Computed values

Ag2CuNbTe4 (P-42m)
functional: GGA-PBEsol
Debye temperature from elastic constants: 165.2 K

SrMgTi2O6 (Fm-3m)
functional: GGA-PBEsol
Debye temperature from elastic constants: 722.6 K

RuLa₂Ca (R3̄m)
functional: HSE
Debye temperature from elastic constants: 155.2 K

Al₂AgLiTe₄ (I4̄)
functional: LDA
Debye temperature from elastic constants: 193.3 K

Al₄NiCuRh₆ (I4/mmm)
functional: MACE-MPA-0 (machine-learned potential)
Debye temperature from elastic constants: 451.8 K

CuIr₃ (P4/mmm)
functional: HISS
Debye temperature from elastic constants: 416.6 K

InLu₃Mg₂ (P3̄m1)
functional: GGA-PBEsol
Debye temperature from elastic constants: 223.6 K

Ga₃SeP₂ (Immm)
functional: r²SCAN
Debye temperature from elastic constants: 408.1 K